DFT results

When tetragonal Hf₂SnSiO₈ (I4̄m2) (+3% biaxial strain in the (001) plane) is calculated with PBE, the lattice parameter along the a axis is 6.949 Å, the lattice constant c is 6.304 Å, the calculated density is 6.892 g/cm^3, the average nearest-neighbor distance is 1.866 Å, the shortest Si nearest-neighbour distance is 1.663 Å and the longest center-to-vertex distance in the Si coordination polyhedron is 1.663 Å. We ran PBEsol on YCuOS (Pmm2) and found that its lattice parameter along the a axis is 3.818 Å, its b-axis length is 4.229 Å, its lattice constant c is 4.114 Å, its calculated density is 5.013 g/cm^3, its average nearest-neighbor distance is 2.155 Å and its shortest Cu nearest-neighbour distance is 2.074 Å.